DFT results

| compound | symmetry | case | method | remark | result |
|---|---|---|---|---|---|
| extra O atom at an interstitial site near the amorphous HfO2/amorphous InGaZnO4 interface | - | 0.5 Å into the amorphous HfO2 from interface 1, bonded to 1 Hf + 1 O + 1 Zn at charge 0, bonded to 1 Hf + 1 In + 1 Zn at charge -2 | HSE06 hybrid DFT | one site in one model; includes a wider rearrangement of the stack; not converged with the cell's size; its depth differs with its charge; this method missed its lab check | (0/-2) charge transition level above the VBM of amorphous InGaZnO4 2.01 eV; (0/-2) charge transition level below the CBM of amorphous InGaZnO4 0.62 eV; (0/-2) charge transition level above the VBM of amorphous HfO2 1.73 eV; (0/-2) charge transition level below the CBM of amorphous HfO2 3.82 eV |
| InGaZnO4 (amorphous, 6.9 surface OH per nm²) | - | C atom (bonded to 2 H, O and C) of intact adsorbed EtOH, coverage 0.86 per nm² | HSE06 ΔSCF on r²SCAN+rVV10 geometries | its lab check passed, but had no case like this; one small patch, and a learned potential made the glass; the surface is metastable, as it has a lower form | C 1s core-level binding energy (CLBE, from the surface's pre-adsorption vacuum level, aligned to one measured peak) 291.23 eV |
| outward diffusion of H at the Ru(0001) surface | - | the most weakly bound atom of an adsorbed layer of 10.5 H atoms/nm² (6 per cell), with the others left on the surface, from its most stable site 2.15 to 4.3 Å deep to that up to 2.15 Å deep | RPBE on rescaled rev-vdW-DF2 geometries | not checked against measurements | E_a (overall, without ZPE) 0.63 eV |
| gas-phase dissociative electron attachment e⁻ + PMe2(NHMe) → PMe(NHMe)⁻ + CH3 | - | - | CCSD(T)//ωB97X-D3(BJ) | not checked against measurements | 0 K thermochemical threshold energy 2.49 eV |
| diamond cubic Si | Fd-3m | Au–C defect pair (AuSi–CSi), charge 0, spin 1/2, about Cs symmetry, nucleus: Au with 1 C at 2.23 Å and 3 Si at 2.47 to 2.52 Å, part of the defect, 2.52 Å from the atom with the most spin | HSE06 hybrid DFT | - | Voronoi spin population of the atom 0.177 electrons; atomic s spin population ρ_s (PAW sphere) -0.003 electrons; site-projected net spin of p character (PAW sphere) 0.068 electrons; d-orbital spin population in the atom's PAW sphere 0.053 electrons |
| free-standing (110) slab of polar orthorhombic (Pca21) HfO2 with 8 cation layers | - | polar axis c, with 2 H2O taken up on each face per 36 Å² cell | r²SCAN+rVV10 | not checked against measurements | relative change in interlayer spacing from the bulk value for cation layers 1 and 2 (layer 1 at the surface, mean of the two faces) 0.3 %; relative change in interlayer spacing from the bulk value for cation layers 2 and 3 (layer 1 at the surface, mean of the two faces) -0.6 %; relative change in interlayer spacing from the bulk value for cation layers 3 and 4 (layer 1 at the surface, mean of the two faces) 0.9 %; relative change in interlayer spacing from the bulk value for cation layers 4 and 5 (layer 1 at the surface, mean of the two faces) -0.4 % |
| gas-phase ion-pair formation e⁻ + GeCl3(OEt) → GeCl2(OEt)⁺ + Cl⁻ + e⁻ | - | - | PBE0-D3(BJ)//ωB97X-D3(BJ) | not checked against measurements | 0 K thermochemical threshold energy 8.23 eV |
| beta-Si3N4 | - | substitutional C on the Si site (CSi), charge -3, spin 1/2, about C1 symmetry, nucleus: N with 1 C at 1.45 Å and 2 Si at 1.74 Å, 1.45 Å from the atom with the most spin | r²SCAN on HSE06 geometries | this charge is never the stable one | C_Q(¹⁴N) -3.06 MHz; Voronoi spin population of the atom 0.071 electrons |
| amorphous SiO2 with 4.1 OH per nm² | - | reaction O-H* + HfCpCl3 → O-Hf(C5H5)Cl2* + HCl (HfCpCl3 = trichloro(cyclopentadienyl)hafnium) at a full inhibitor layer of acetic acid (bound by AcOH + OH* → C2H3O2* + H2O; 3.4 per nm²), less one molecule per cell,, 1.45 nm² cell, gas at 10 Pa | transition-state theory on optB88-vdW//r²SCAN+rVV10 | not checked against measurements; one patch of a glass that a learned potential made; the slab has a lower form; with estimated vibrations | Arrhenius parameter E_a for the rate constant from the adsorbed state at 250 °C 0.54 eV; log10 of the rate constant from the adsorbed state in s⁻¹ at 250 °C 7.9; base-10 logarithm of the reverse rate coefficient in s⁻¹ at 250 °C 11.0; Arrhenius desorption energy E_des of the gaseous product, T = 250 °C 0.28 eV; log10(k_des/s⁻¹) of the gaseous product at 250 °C 11.8; log10 γ (γ = reaction probability per collision) at 250 °C -0.7 |
| In2O3 in the amorphous state | - | O atom (bonded to 4 In; 3.93 Å from the defect) at interstitial H (charge -1; as H on metal; nearest metals In at 1.9 Å, In at 2.0 Å, In at 2.8 Å, In at 2.8 Å and In at 3.3 Å) | HSE06 on r²SCAN geometries | such values missed their lab check; a learned potential made the glass; usually not the lowest form at this charge; the sign means little, as η is near 1 | nuclear quadrupole coupling constant C_Q of ¹⁷O -1.53 MHz |
| NEtMe2 adsorbed on hydroxylated α-Al2O3(0001), with 15.3 bridging OH per nm² | - | coverage 0.73 per nm², intact | r²SCAN+rVV10 | - | shortest hydrogen bond donated by surface O-H groups, H···N distance 2.00 angstrom; largest C-H bond length change, adsorbed minus free molecule -0.014 angstrom |
| hydrogenated amorphous silicon nitride (SiN:H) with 20% H (modelled as Si44N62H26) | - | reaction Si-N + H2S → Si-SH + H-N of one molecule with one Si-N bond, at one 1.77 Å bond picked as typical, with the attacked Si bonded to 1 H and 3 N, and the leaving N to 3 Si at angles of 106° and 126° to the bond | PBE0-D3(BJ) on r²SCAN+rVV10 geometries | barely checked against measurements; the glass is a bond-switching model; other bonds change too; probably about 0.2 eV too low, to judge by coupled cluster on molecules; the highest of 2 saddles; a higher saddle may lie on the way | transition state energy E_TS (referenced to the free gas and pristine glass) 1.95 eV; E_TS − E(lowest state of the molecule beside the bond) 0.92 eV |
| yttrium- and tantalum-doped TiO2 anatase (1 Y and 1 Ta in place of titanium in 8 formula units) | - | lowest arrangement found, stress-free, space group P1, the ideal anatase cell's axes a ≤ b | PBEsol on r²SCAN+rVV10 geometries | this method missed its lab check | high-frequency dielectric constant along a 6.14; relative permittivity at optical frequencies for E ∥ b 5.95; optical-frequency dielectric constant for E ∥ c 5.45 |
| Ge(100)-(2×1):Br with one Br per dimer atom | - | etch step (*Ge)2GeBr2 → the surface without it + GeBr2(g) (GeBr2 leaving; once the site has reacted with 1 Br2), 1.28 nm² cell | HSE06-D3(BJ)//r²SCAN+rVV10 | includes the strain of a crowded layer; its k-points omit Γ, so the gap may be too wide | calculated electronic band gap of the thin slab prior to the step, with surface states included 1.42 eV; highest occupied level of the slab relative to the vacuum level before reaction -6.19 eV; lowest unoccupied level of the slab relative to the vacuum level before reaction -4.78 eV; calculated E_LUMO − E_HOMO of the reacted thin slab (surface states counted, any gas product removed) 0.70 eV; highest occupied energy level of the slab relative to vacuum after the reaction step and removal of any gaseous product -6.39 eV; vacuum-referenced energy of the slab's lowest unoccupied state after reaction and desorption of any volatile product -5.69 eV |
| polar Pca2₁ ZrO2 containing La on 6.25% of cation sites together with compensating O-site vacancies on 1.56% of O sites | - | stress-free, one quasi-random Zr30La2O63 cell | r²SCAN+rVV10 | - | effective coordination number of La 6.6; d_mean(La), bond length 2.395 angstrom; effective coordination number of Zr 6.6; d_mean(Zr), bond length 2.144 angstrom; effective coordination number of O 3.3; d_mean(O), bond length 2.149 angstrom |
| LuRuB2 | Pnma | r2SCAN structure, axes b < a < c | GGA-PBEsol | - | areal ballistic conductance for transport normal to the (111) plane 0.364 ×10¹⁵ S/m² |